Calculated properties

ordered ZnSn0.5Si0.5N2 in Pc, #7 by DFT-PBE => electron band mass 0.20 m₀
ordered Hf0.5Zr0.5SeTe in Pm, #6, 2D form, layer number N = 1 by PBE+D3(BJ) => electron work function 4.80 eV
Hf2 N8 Pb1 Si3 in C2, #5 by DFT-PBEsol (remark: doubtful: the cell and its end members may not have kept one structure) => excess enthalpy over a mechanical mixture of C2 Pb3Si3N8 and C2 Hf3Si3N8 22.34 meV atom⁻¹
Nb1 S1 Se1 in P-3m1, #164, 2D form, layer number N = 1 by PBE+D3(BJ) (remark: doubtful) => electron work function 5.84 eV
CuPt-ordered InAs0.5Sb0.5 in R3m, #160 by DFT-PBEsol => heat of formation -0.11 eV/atom
ordered PbSn2Se1.5Te1.5(1 1 0) in P2/m, #10, 11.3 Å slab by DFT-PBE => CBM depth below vacuum 4.29 eV
ordered NaMgSb0.5As0.5(1 1 0) in Pmma, #51, 9.0 Å slab by DFT-HSE06 => computed band gap Eg 1.53 eV
O4 Ru1 V1(0 1 0) in P2_1/c, #14, 9.5 Å slab by DFT-r2SCAN => electron work function 5.56 eV
zinc-blende ZnSe in F-43m, neutral Se vacancy, 32-atom cell, Zn-rich by PBE+D3 (remark: doubtful: it includes the strain energy of another functional's geometry) => ΔEf 2.06 eV
Al1 Cd1 In1 O4 in R3m, #160 by DFT-PBE (remark: doubtful) => static dielectric constant 10.9
ordered Hf0.5Ti0.5O2(0 1 0) in P2_12_12, #18, 5.1 Å slab by DFT-PBEsol => surface energy per unit area 1.20 J m⁻²
ordered Ge0.125Si0.875 in R3, #146 by DFT-PBEsol => density of states N(E) averaged over approximately EF ± 0.4 eV 0.121 states/eV per atom
NiZnSn2 in P-3m1, (10-10) surface, 14.7 Å film by DFT (LDA) => computed band gap Eg 0.00 eV
ordered Ge1.5Si1.5N4 in P-6, #174, B replacing Si, on 1 of 6 sublattice sites by PBE+D3(BJ) (remark: doubtful: the moment doesn't fit the electron count, so bands are partly filled on this k-mesh) => total spin moment per cell 0.852 μB, maximum site-projected spin moment 0.125 μB
Au1 Cu1 Sb1(0 1 0) in Pmm2, #25, 10.5 Å slab by DFT-r2SCAN => computed band gap Eg 0.00 eV
C5Si7 in P3m1, H substituting for C (site 5 of 5), 5% H by DFT-PBEsol (remark: doubtful: the cells may differ in a second way, such as a distortion that only some of them made, so their differences needn't come from the stated change) => a 3.075 Å, cell parameter along the c axis 17.07 Å, volumetric strain based on volume per atom -0.148 %